## amorphous SiO2 with 1.4 free OH per nm², etch step (*O)3Si(OH) + HF(g) + NH3(g) → (*O)2SiF(OH) + *OH + NH3(g) (HF breaking the Si-O back bond, with NH3 as the proton's relay), at the Si that starts bonded to O at 1.62, O at 1.63, O at 1.65 and O at 1.66 Å, whose 1.66 Å bond breaks, 1.45 nm² cell
r2SCAN+rVV10 results
remark: this method missed its lab check on barriers; a higher saddle may lie on the way; one patch of a glass that a learned potential made; one site of one small amorphous model; other bonds change too; the saddle covers only a later part of the step; the saddle may be that of another motion; the surface is metastable, as it has a lower form
overall barrier (largest rise from any state to a later one, desorption included): 0.80 eV